{"formula": "ZrNi2Al3", "sg": "P6/mmm", "xc": "DFT (r2SCAN)", "ε′(633 nm)": 1.7, "ε_2 at 633 nm": 20}
{"formula": "cobaltoblödite (Na2Co(SO4)2·4H2O)", "xc": "r²SCAN+U", "absolute value of the nuclear quadrupole coupling constant of cobalt [MHz]": 104, "highest-frequency Co NQR line [MHz]": 20.5, "main component V_zz of the EFG tensor at S [×10²¹ V/m²]": -1.02, "sulfur electric field gradient (EFG) asymmetry parameter": 0.37, "absolute value of the nuclear quadrupole coupling constant of sulfur [MHz]": 1.71, "highest-frequency S NQR line [MHz]": 0.874}
{"formula": "RaAgBr3", "sg": "C2/m", "xc": "r²SCAN+rVV10", "CBM effective mass [m0]": 0.33}
{"formula": "Pb2LaUS6", "sg": "R3", "xc": "r²SCAN+rVV10", "E_form [eV per atom]": -1.39}